Simulation summary

compound	space group	functional	calculated direct gap E_g^dir [eV]
AlSe	R-3m	DFT-HSE06	2.70